Computed values

r²SCAN+rVV10 gives Cl substituting for Si at the coincidence interface of Pnma NiSi(010) with two sheets of graphene (substituting on the most compressed Si site, one solute atom per 1.13 nm², matched at 4:21 surface cells, rotated by 12.6°, graphene strained by 2.4% and 1%) (remark: not checked against measurements; an idealized interface, with no sites tried inside the graphene) a segregation energy from a substitutional site in bulk NiSi (negative if bound) of -0.03 eV.
DFT-PBEsol gives Ni substituting for Si at the asymmetric 104° grain boundary (2 -3 5)/(-1 0 -1) in MnP-type NiSi (lowest arrangement found, 1.58 antisite atoms per nm²) (remark: not checked against measurements; may depend on the cell's size) a segregation energy from a substitutional site in bulk NiSi (negative if bound) (mean per antisite atom) of -1.93 eV.
DFT (r2SCAN) gives S substituting for Ni at the coincidence interface of Pnma NiSi(010) with Ta-terminated WC-type TaN(0001) (substituting at the Ni site of greatest compression, areal density one solute per 1.42 nm², 5:19 cell matching, rotation angle 7.4°, TaN in-plane strains of 3.5% and -3%) (remark: not checked against measurements; an idealized interface, with no sites tried inside the TaN) a segregation energy from a substitutional site in bulk NiSi (negative if bound) of -1.24 eV.